First-principles data

## In3Ga2AlAs6 (P-4m2)
HISS results
computed energy gap: 1.29 eV

## AgHg$_{2}$GaSe$_{4}$ (No. 121)
PBEsol results
computed energy gap: 0.00 eV